[r²SCAN] lithium orthogermanate (Li₄GeO₄) [#63]: NN Ge–O separation = 1.76 Å, NN Li–O separation = 1.90 Å
[r2SCAN+rVV10] C10H7Cl2NO [P-1]: NN C–H separation = 1.08 Å, NN C–N separation = 1.30 Å, NN C–O separation = 1.35 Å, shortest C–C distance = 1.36 Å, NN C–Cl separation = 1.73 Å
[r²SCAN] CaMgSn₆ [#123]: NN Mg–Sn separation = 3.27 Å, shortest Sn–Sn distance = 3.27 Å, NN Ca–Sn separation = 3.33 Å
[r2SCAN+U] KBaCrO₄ [#62]: NN Cr–O separation = 1.69 Å, NN Ba–O separation = 2.69 Å, NN K–O separation = 2.75 Å
[r²SCAN] Zn₂In₃ [#194]: shortest Zn–Zn distance = 2.55 Å, NN Zn–In separation = 2.79 Å
[r²SCAN] V6FeIr [Amm2]: NN V–Fe separation = 2.54 Å, shortest V–V distance = 2.54 Å, NN V–Ir separation = 2.56 Å
[r2SCAN+rVV10] Ba3Tl4Sb4 [Immm]: NN Tl–Sb separation = 3.02 Å, NN Ba–Sb separation = 3.60 Å
[r²SCAN] NiCuZn [#107]: NN Ni–Cu separation = 2.47 Å, NN Ni–Zn separation = 2.47 Å
[r²SCAN] HoAl [#57]: shortest Al–Al distance = 2.71 Å, NN Ho–Al separation = 3.03 Å
[r2SCAN+rVV10] Nb₂PdSe₆ [#12]: NN Pd–Se separation = 2.45 Å, NN Nb–Se separation = 2.60 Å
[r²SCAN] CaPdAuGa2 [P4/nmm]: NN Pd–Ga separation = 2.51 Å, NN Au–Ga separation = 2.54 Å, NN Ca–Au separation = 3.17 Å
[r2SCAN+rVV10] La₆Ge₂SeS₃ [#12]: NN La–Ge separation = 2.97 Å, NN La–S separation = 2.98 Å, NN La–Se separation = 3.07 Å